With r2SCAN, we obtain for a Rh-on-Mg substitution in magnesium aluminate spinel a net atomic charge of Rh from Bader analysis, defect charge state +3 of 1.71 e, a net atomic charge of Rh from Bader analysis, defect charge state +2 of 1.54 e, a net atomic charge of Rh from Bader analysis, defect charge state +1 of 1.34 e, a net atomic charge of Rh from Bader analysis, defect charge state 0 of 1.08 e, a net atomic charge of Rh from Bader analysis, defect charge state -1 of 0.57 e and a net atomic charge of Rh from Bader analysis, defect charge state -3 of -0.78 e.